Within DFT (r2SCAN), PaSiTe [Pmma] is found to have a net moment of 0.20 μB/atom.
Within r2SCAN+U, the neutral O vacancy (V_O) in strontium iron oxide Sr2FeO4 [I4/mmm] (oxygen-rich environment) is found to have a defect formation energy of 1.76 eV.